Calculated properties

CoMn₂Si₃ [Cmmm, orthorhombic], +4.5% [100] uniaxial strain by PBEsol (remark: doubtful) => E_strain 19.55 meV per atom
C₂H₆Cd [P2₁/c, monoclinic], +6.75% shear, axes [010] and [100] by rVV10 => E_strain 0.746 meV per atom, shear stress 0.292 GPa
stannite Cu2HgSnSe4 [I-42m], +2.4% biaxial strain in the (001) plane, other dimensions held by r²SCAN => E_strain 10.31 meV per atom, average in-plane stress (tensile positive) 2.760 GPa
Ruddlesden-Popper strontium orthotitanate, +4.5% [110] uniaxial strain by PBEsol => E_strain 15.76 meV per atom, uniaxial stress (tension positive) 8.340 GPa
TiNi6Ga [P4/mmm], +1.8% shear strain between [100] and [001] by PET-MAD-S 1.6 (machine-learned potential) => E_strain 1.381 meV per atom, shear stress 2.232 GPa
ZrHf₃CN₂ [R3m, rhombohedral], +1.5% [11-20] uniaxial strain by PET-OMAD-S (machine-learned potential) => E_strain 2.775 meV per atom, uniaxial stress (tension positive) 4.389 GPa
Y2S3 [Fddd], +2% biaxial strain in the (001) plane by CHGNet 0.3.0 (machine-learned potential) => E_strain 3.929 meV per atom, average in-plane stress (tensile positive) 1.161 GPa
GaAl₂InSb₃As [Pm, monoclinic], +2% equibiaxial strain in (001), other strain components zero by PBEsol => E_strain 8.409 meV per atom, average in-plane stress (tensile positive) 2.275 GPa
GaCu₂CoSc₄ [R-3m, rhombohedral], (10-10) biaxial strain, ε = -1.2% by PET-OMat-S (machine-learned potential) => E_strain 2.282 meV per atom, average in-plane stress (tensile positive) -1.791 GPa
n-butane (C₄H₁₀), -3.6% equibiaxial strain in (001), other strain components zero by r²SCAN+D3(BJ) => E_strain 1.715 meV per atom, average in-plane stress (tensile positive) -1.187 GPa
B-Ta2O5 [C2/c], +0.75% uniaxial strain along [100] by MACE-MPA-0 (machine-learned potential) => E_strain 0.496 meV per atom, uniaxial stress (tension positive) 1.699 GPa
nevskite (BiSe) [P-3m1], +1.5% uniaxial strain along [1-100], other dimensions held by SevenNet-l3i5+D3(BJ) (machine-learned potential) => E_strain 1.285 meV per atom, uniaxial stress (tension positive) 0.923 GPa
stannite-type HgCu₂GeS₄, (110) biaxial strain, ε = -2% by r²SCAN => E_strain 6.836 meV per atom, average in-plane stress (tensile positive) -2.789 GPa
InAlGa₄Sc₂O₁₂ [C2, monoclinic], uniaxial ε_[100] = +2%, ε_⊥ = 0 by PET-OMat-S (machine-learned potential) => E_strain 3.120 meV per atom, uniaxial stress (tension positive) 4.239 GPa
orthorhombic strontium zirconate [Pnma, orthorhombic], (100) biaxial strain, ε = +1% by PET-OMat-S (machine-learned potential) => E_strain 2.428 meV per atom, average in-plane stress (tensile positive) 2.708 GPa
RhSb2 [P21/c], +1.2% uniaxial strain along [100] by PBEsol => E_strain 1.339 meV per atom, uniaxial stress (tension positive) 1.793 GPa
Co₆BaAs₂ [P4/mmm, tetragonal], (001) biaxial strain, ε = +1.6% by PBEsol (remark: doubtful) => E_strain 1.710 meV per atom
AlGaPt₂Zr₂ [P-6m2, hexagonal], +4.5% shear, axes [1-100] and [0001] by PET-OMat-S (machine-learned potential) => E_strain 4.019 meV per atom, shear stress 1.671 GPa
Hg3ZnS2Te2 [P3m1], +2.4% biaxial strain in the (0001) plane, other dimensions held by SevenNet-l3i5+D3(BJ) (machine-learned potential) => E_strain 9.779 meV per atom, average in-plane stress (tensile positive) 2.155 GPa
Ti₂N₂S [Cmc2₁, orthorhombic], +2% [001] uniaxial strain by PBEsol => E_strain 1.625 meV per atom, uniaxial stress (tension positive) 1.533 GPa
HgCd₄S₄Te [Cm, monoclinic], (001) biaxial strain, ε = -0.8% by PBEsol => E_strain 0.759 meV per atom, average in-plane stress (tensile positive) -0.489 GPa
Mo₂PbSrO₈ [I-4, tetragonal], +0.8% [001] uniaxial strain by MACE-MPA-0 (machine-learned potential) => E_strain 0.196 meV per atom, uniaxial stress (tension positive) 0.516 GPa
CdHg4SeTe4 [Imm2], -2% biaxial strain in the (001) plane by PBEsol => E_strain 3.380 meV per atom, average in-plane stress (tensile positive) -0.826 GPa
Y3Ni2Ag3 [P-62m], +2% biaxial strain in the (0001) plane, other dimensions held by PBEsol => E_strain 9.531 meV per atom, average in-plane stress (tensile positive) 3.736 GPa